Computed values

With MGGAC, we obtain for CsRbO (space group R3m) (remark: doubtful) a mh* (harmonic average over directions) of 5.896 m₀. Calculations on Ba₂PbF₆ (space group Immm) with GGA-PBEsol yield a mh* (harmonic average over directions) of 2.939 m₀, a polycrystalline shear modulus in the Voigt-Reuss-Hill approximation of 24.62 GPa, an aggregate Young's modulus Y (VRH) of 65.75 GPa, a Hill-averaged Poisson ratio of 0.336, a polycrystalline longitudinal sound velocity of 4.107 km s⁻¹ and a transverse wave speed cT in a polycrystalline solid of 2.043 km s⁻¹. Calculations on ZnCdGe₂O₆ (space group R3) with DFT-LDA yield a mh* (harmonic average over directions) of 1.853 m₀. Calculations on InAl₅Se₅S (space group Cm) with mBJ yield a mh* (harmonic average over directions) of 0.604 m₀. With GGA-PBEsol, we obtain for MgCdHgS₃ (space group Imm2) a mh* (harmonic average over directions) of 0.328 m₀, a polycrystalline shear modulus in the Voigt-Reuss-Hill approximation of 16.99 GPa, an aggregate Young's modulus Y (VRH) of 46.53 GPa, a Hill-averaged Poisson ratio of 0.369 and a polycrystalline longitudinal sound velocity of 4.065 km s⁻¹. With DFT-LDA, we obtain for Hf₂TiS₅Se (space group Cm) (remark: doubtful: the gap is so narrow that the bands may be inverted) a mh* (harmonic average over directions) of 0.242 m₀. Calculations on a sheet of CrSeI (space group P21/m) (1 layer) with DFT-LDA (remark: doubtful) yield a mh* (harmonic average over directions) of 1.420 m₀. Calculations on Zn2GeO4 (space group R-3) with WC yield a mh* (harmonic average over directions) of 3.510 m₀.